Q: What does RPBE give for the Si_Ru substitutional defect at the coincidence interface between RuAl(110) and O-terminated SiO2(0001) (α-quartz) (solute coverage 1 atom per 1.26 nm², 10:6 coincidence cell, 0° rotation, SiO2 strained 1.1% and -1%) (remark: not checked against measurements; an idealized interface, with no sites tried inside the SiO2; the partner has distorted; the host has moments that may be an artifact; the interface was relaxed in a higher electronic state)?
A: The solute segregation energy to the energetically preferred site from a substitutional site in bulk RuAl (negative if bound) is -2.73 eV.

Task: estimate the r²SCAN result for Co substituting for Al at the coincidence interface of RuAl(110) with Ta-terminated WC-type TaN(0001) (Al replaced by a solute atom 1.2 Å from the interface, coverage one solute per 1.51 nm², 6 and 10 surface cells matched, relative rotation 24.7°, TaN strained 1.6% and -0.5%) (remark: not checked against measurements; an idealized interface, with no sites tried inside the TaN).
Answer: segregation energy relative to a substitutional site in bulk RuAl (negative = favorable segregation) -0.14 eV

Task: estimate the RPBE result for Al-site Ta at the [1-10] symmetric tilt Σ3 (111) grain boundary in CsCl-type RuAl (solute concentration at the boundary of 1 atom/0.62 nm²) (remark: not checked against measurements).
Answer: solute segregation energy to the energetically preferred site from a substitutional site in bulk RuAl (negative if bound) 0.55 eV